Crystal; Symmetry; Case; Theory; Remark; Result
Si(111):H (1 H per top Si); -; etch step (*Si)Ge(OH)3 + HF(g) → *SiH + GeF(OH)3(g) (HF breaking the last Ge-Si back bond), 1.15 nm² supercell; transition-state theory on HSE06-D3(BJ)//r²SCAN+rVV10; r2SCAN+rVV10 missed its lab check on barriers; "log10 of the rate of crossing the barrier in s⁻¹ (from the gas at 1 Torr, per free site, 25 °C) -24.6; log10 of the rate of crossing the barrier in s⁻¹ (from the gas at 1 Torr, per free site, 250 °C) -13.3; log10 of the rate of crossing the barrier in s⁻¹ (from the gas at 1 Torr, per free site, 600 °C) -7.2; log10 of the rate constant of crossing the barrier in s⁻¹ (from the adsorbed state, 25 °C) -22.9; log10 of the rate constant of crossing the barrier in s⁻¹ (from the adsorbed state, 250 °C) -7.9; log10 of the rate constant of crossing the barrier in s⁻¹ (from the adsorbed state, 600 °C) 0.1"
Fe adatom on a free-standing 1H-MoSe2 monolayer with two neighbouring V_Se2 column vacancies, top and bottom Se missing in each; -; -; RPBE on r²SCAN+rVV10 geometries; "not checked against measurements; leaving the opening costs more"; "barrier to pass through the sheet from where it lands 0.45 eV; barrier to pass through the sheet from its deepest site 0.47 eV"
an O vacancy in amorphous In-Ga oxide (In:Ga = 2:1); -; 180-atom sample no. 1; r²SCAN + transition-state theory; "a learned potential made the glass; not checked against measurements"; "log10 of the defect's diffusivity in cm²/s (charge +2, at 100 °C) -16.6; log10 of the defect's diffusivity in cm²/s (charge +2, at 200 °C) -13.1; log10 of the defect's diffusivity in cm²/s (charge +2, at 300 °C) -11.0; log10 of the defect's diffusivity in cm²/s (charge +2, at 400 °C) -9.5"
cubic Nb; Im-3m; point defect O_i, 1 bar O2 atmosphere, in the absence of compound formation; PBEsol on rescaled r²SCAN geometries; "the same calculation in r2SCAN missed its lab check on heats of solution; beyond the dilute limit, so only a formal value"; "log10 of the solubility in O atoms per host atom (100 °C) 49.8; log10 of the solubility in O atoms per host atom (400 °C) 25.8; log10 of the solubility in O atoms per host atom (800 °C) 14.7"
non-crystalline Si4O5N2; -; reaction Si-O + NH3 → Si-NH2 + H-O of one molecule with one Si-O bond, average of 3 typical bonds; rev-vdW-DF2 on r²SCAN+rVV10 geometries; "barely checked against measurements; a learned potential made the glass; probably about 0.2 eV too low, to judge by coupled cluster on molecules; at some sites the attacked bond doesn't fully break"; "transition-state energy (relative to the free gas and the empty glass) 2.29 eV; activation barrier (from the molecule's lowest state beside the bond) 2.13 eV"
cubic GaP; F-43m; Be substituting for Ga at the (111) coherent twin boundary, rotation twin, q = -1; PBEsol on rescaled r²SCAN geometries (VASP); "not checked against measurements; uncertain by about 0.005 eV from the potential step across the fault"; "segregation energy (on the site nearest the fault plane, negative if bound, from the side of the polar fault on which the guest's energy is lower) 0.035 eV; segregation energy (on the lowest site near the fault, negative if bound, from the side of the polar fault on which the guest's energy is lower) 0.001 eV"
polar orthorhombic (Pca21) HfO2 with Y on 12.5% of the cation sites, Ti on 6.25% of the cation sites and compensating vacancies on 3.12% of the O sites; -; stress-free, one quasi-random Hf26Y4Ti2O62 cell; DFT-PBEsol; the polar phase is strongly distorted; "mean static permittivity (at fixed strain) 24.4; static permittivity along the long axis a (at fixed strain) 21.0; static permittivity along b (at fixed strain) 25.7; static permittivity along the polar axis c (at fixed strain) 26.7"
amorphous 1:4:1 indium-gallium-zinc oxide; -; "Zn atom (bonded to 4 O; to 5 O without the defect; 2.81 Å from the defect) at interstitial H (charge -1; as H on metal; nearest metals In at 1.9 Å, In at 2.0 Å, Zn at 2.8 Å, In at 2.9 Å and Ga at 3.2 Å)"; DFT-r2SCAN; "not checked against measurements; a learned potential made the glass; usually not the lowest form at this charge; without the cell's charged background, about 0.2 eV higher per unit of positive charge; with the core hole its sign may differ"; "initial-state Zn 1s binding-energy shift (relative to its element's mean in the defect-free film) 0.41 eV; initial-state Zn 1s binding-energy shift (relative to the same atom without the defect) 0.33 eV"
PbTiO3 with the perovskite structure; -; stress-free P4mm crystal, a ≤ b ≤ c along the pseudocubic cell edges; PBEsol on r²SCAN+rVV10 geometries; "not checked against measurements; functionals give different forms of the perovskite cell"; "mean Born effective charge of O along a -3.26 e; mean Born effective charge of O along b -3.26 e; mean Born effective charge of O along c -2.86 e"
amorphous 2:1:2 indium-gallium-zinc oxide; -; "Zn atom (bonded to 4 O; 3.37 Å from the defect) at an O vacancy (charge +2; the missing O was bonded to 2 In and 1 Zn; nearest metals In at 2.1 Å, In at 2.4 Å, Zn at 2.7 Å, Ga at 3.1 Å and Zn at 3.4 Å)"; LAK on r²SCAN geometries; "such values missed their lab check; a learned potential made the glass"; quadrupole coupling C_Q of ⁶⁷Zn -14.3 MHz
hydroxylated α-cristobalite SiO2(101) (single silanols, 4.9 OH/nm²); -; "C atom (in C9H17N2O3Zr; bonded to H, 2 C and Zr; one of 5 alike) of the adsorbed product of the step O-Zr(C5H5)(NMe2)2* + O3 → O-Zr(C5H5)(NMe2)(NMeCH2-OOOH)* (earlier: ZrCp(NMe2)3 binds at O-H and loses NMe2 as HNMe2), surface coverage 0.61 nm⁻²"; PBEsol ΔSCF on r²SCAN+rVV10 geometries; "its lab check passed, but had no case like this; the product may have lower forms"; core-level C 1s binding energy (from the vacuum level of the adsorbate-free surface, calibrated to one measured line) 290.50 eV
Pca2₁ ZrO2 with Al on 3.12% and Ta on 3.12% of the cation sites; -; unstressed, disorder represented by a single Zr30AlTaO64 quasirandom cell; DFT-HSE06; not checked against measurements; "Hill bulk modulus 196 GPa; Hill shear modulus 103 GPa"